Computed values

Calculations on an isolated system of one neutral manganese atom and one neutral tungsten atom (state: lowest found, energy reference: free atoms) with scalar-relativistic MP2 (remark: not checked against measurements; lacks spin-orbit coupling, which matters here; less sure, as one determinant describes the pair poorly; far from CCSD(T), as second order isn't enough) yield an interaction energy (1.5 Å apart) of -4.793 eV. Calculations on the unimolecular decomposition of the free GaCl(PH3) cation to Cl + Ga(PH3)⁺ with ωB97M-V//ωB97X-D3(BJ) (remark: not checked against measurements) yield a dissociation energy at 0 K of 1.66 eV. With transition-state theory on optB88-vdW//r2SCAN+rVV10, we obtain for the reaction Mo(NtBu)2(NMe2)2 → Mo(NtBu)2(NMe2)* + NMe2* (Mo(NtBu)2(NMe2)2 = bis(tert-butylimido)bis(dimethylamido)molybdenum) at a full inhibitor layer of bis(dimethylamino)dimethylsilane (bound by SiMe2(NMe2)2 → SiC4H12N* + C2H6N*; 1.3 per nm²), less one molecule per cell, on bare W(110) (1.48 nm² cell, gas at 10 Pa) (remark: not checked against measurements; an unconfirmed saddle; the inhibitors move aside, over an unknown barrier; with estimated vibrations) a log10 of the net rate per site in s⁻¹, ignoring competing reactions (150 °C) of 4.2, a log10 of the net rate per site in s⁻¹, ignoring competing reactions (250 °C) of 4.1 and a log10 of the net rate per site in s⁻¹, ignoring competing reactions (350 °C) of 4.1. Calculations on a C atom (bonded to O, and to Ir of the surface) of intact adsorbed Mo(CO)6 on Ir(111), with a quarter layer of O in fcc hollows (2×2) (coverage 0.98 per nm²) with RPBE ΔSCF on r2SCAN+rVV10 geometries (remark: its lab check passed, but had no case like this; partly dissociated, with a bond stretched by over 18%; at best metastable, as a reacted form is lower; a bond of the surface opens) yield a core-level C 1s binding energy (from the Fermi level, calibrated to one measured line) of 285.95 eV. With r2SCAN with HSE06 band edges, we obtain for F at an interstitial site in cubic perovskite strontium titanate (growth conditions chosen to minimise the dopant's formation energy, F chemical potential -3.27 eV referenced to the element) (remark: a lower state may be missing; not checked against measurements) a formation energy with Fermi level at valence band top (charge +1) of 0.84 eV, a formation energy with Fermi level at valence band top (charge 0) of 3.43 eV, a formation energy with Fermi level at valence band top (charge -1) of 4.72 eV and a formation energy with Fermi level in mid gap of 2.51 eV. Calculations on orthorhombic tantalum monoboride (Cmcm, no. 63) (r²SCAN meta-GGA geometry, axes labelled b, a, c from longest to shortest) with HSE06 + Boltzmann transport with a constant mean free path (remark: not checked against measurements) yield a transverse orbital magnetoresistance Δρ/ρ (averaged over three axes, with field times mean free path at 100 T nm) of 1.5 %, a transverse orbital magnetoresistance Δρ/ρ (averaged over three axes, with field times mean free path at 1000 T nm) of 50 %, a longitudinal orbital magnetoresistance Δρ/ρ (averaged over three axes, with field times mean free path at 100 T nm) of 0.92 % and a longitudinal orbital magnetoresistance Δρ/ρ (averaged over three axes, with field times mean free path at 1000 T nm) of 27 %. With r2SCAN ΔSCF on r2SCAN+rVV10 geometries, we obtain for a C atom (bonded to 2 C and N) of intact adsorbed aniline on Ru(0001), with a quarter layer of O in hcp hollows (2×2) (coverage 0.99 per nm²) (remark: not checked against measurements) a core-level C 1s binding-energy shift (relative to C bonded to N and 2 C in gaseous aniline, after adding the adsorbate-free surface's work function) of -0.69 eV, an initial-state part of the C 1s shift (relative to C bonded to N and 2 C in gaseous aniline, after adding the adsorbate-free surface's work function) of 1.37 eV and a final-state (screening) part of the C 1s shift (relative to C bonded to N and 2 C in gaseous aniline, after adding the adsorbate-free surface's work function) of -2.06 eV. Calculations on a defect pair of Al at the Ga position and a N self-interstitial in gallium nitride (charge -1, C1 symmetry, local vibrational mode: the highest of 8) with r2SCAN yield an isotope shift of the harmonic wavenumber (¹⁵N in place of ¹⁴N at the defect's N) of -24.6 cm-1 and an isotope shift of the harmonic wavenumber (¹⁵N in place of ¹⁴N at an N 1.49 Å from the defect's N) of -9.1 cm-1. Calculations on Li at the Hf position in monoclinic hafnium oxide (spin magnetic moments of 1 and 0 μB in charge states 0 and -1, respectively) with r2SCAN + one-dimensional multiphonon theory with HSE06 coupling (remark: the host also self-traps holes; from an extrapolated curve; near or past the s-wave limit, so it only shows fast capture; such values missed their lab check badly, and real capture can be far faster) yield a direct multiphonon capture cross-section at 300 K (hole capture at charge -1) of 4.1e-13 cm². Calculations on Al at the Zn position in zinc oxide (1×10²⁰ cm⁻³ of defects in the +1 charge state, neglecting phonon-carrier scattering) with HSE06 (partly with r2SCAN force constants) + T-matrix and Boltzmann transport (remark: the same calculation in r2SCAN missed its lab check on dopants that give free carriers) yield a mean phonon-defect scattering rate from the mass change alone (1.5 THz) of 0.25 ns⁻¹, a mean phonon-defect scattering rate from the mass change alone (2 THz) of 0.77 ns⁻¹, a mean phonon-defect scattering rate from the mass change alone (3 THz) of 5.9 ns⁻¹ and a mean phonon-defect scattering rate from the mass change alone (4 THz) of 20 ns⁻¹. Calculations on B2 RhAl (Pm-3m) with HSE06 (remark: not checked against measurements) yield a ballistic conductance per area (across the (001) plane) of 0.436 ×10¹⁵ S/m², a ballistic conductance per area (across the (110) plane) of 0.386 ×10¹⁵ S/m², a ballistic conductance per area (across the (111) plane) of 0.392 ×10¹⁵ S/m² and a ballistic conductance per area (mean over all planes) of 0.404 ×10¹⁵ S/m². Calculations on the gas-phase reaction Ni(CH2CHCH2)Cp → Ni + cyclo[CH(CH2CHCH2)CHCHCHCH] with optB88-vdW//PBE0-D3(BJ) (remark: not checked against measurements; a ground state's spin is unsure) yield a reaction enthalpy at 298 K of 403.4 kJ/mol. With r2SCAN, we obtain for a Zn atom (bonded to 5 O; 3.68 Å from the defect) at interstitial H (charge +1; as a hydroxyl; nearest metals Ga at 2.4 Å, In at 2.6 Å, In at 2.6 Å, In at 2.9 Å and Ga at 3.2 Å) in amorphous In-Ga-Zn oxide (In:Ga:Zn = 4:1:1) (remark: such values missed their lab check; a learned potential made the glass) a quadrupole coupling C_Q of ⁶⁷Zn of -26.7 MHz and a field-gradient asymmetry η of 0.80. With transition-state theory on ωB97M-V//r2SCAN+rVV10, we obtain for the reaction C4H9S* → C4H8 + SH* at a full inhibitor layer of butanethiol (bound by BuSH → C4H9S* + H*; 0.7 per nm²) on dried non-crystalline SiO2 featuring exposed, strained Si sites and free OH groups at an areal density of 1.4 nm⁻² (A = 1.45 nm² per cell) (remark: r2SCAN+rVV10 missed its lab check on layers' densities and losses; one patch of a glass that a learned potential made; the slab has a lower form) a log10 of the net rate per site in s⁻¹, ignoring competing reactions (150 °C) of -15.1, a log10 of the net rate per site in s⁻¹, ignoring competing reactions (250 °C) of -9.5, a log10 of the net rate per site in s⁻¹, ignoring competing reactions (350 °C) of -5.7 and a log10 of the net rate per site in s⁻¹, ignoring competing reactions (450 °C) of -2.9. Calculations on a C atom (in CH3; bonded to 3 H, and to Si of the surface) of reacted AlMe2Cl (split into CH3Al (on N), CH3 (on Si) and Cl (on Si)) on bare β-Si3N4 (10-10) surface (0.76 nm⁻² coverage) with HSE06 ΔSCF on r2SCAN+rVV10 geometries (remark: its lab check passed, but had no case like this; other products may be lower) yield a core-level C 1s binding energy (from the vacuum level of the adsorbate-free surface, calibrated to one measured line) of 290.08 eV. With r2SCAN-D4//ωB97X-D3(BJ), we obtain for the gas-phase dissociative ionization e⁻ + IrCp(CO)(CNMe) → Ir(CO)(CNMe) + Cp⁺ + 2 e⁻ (CNMe: methyl isocyanide) (remark: not checked against measurements) a thermochemical threshold energy at 0 K of 11.99 eV.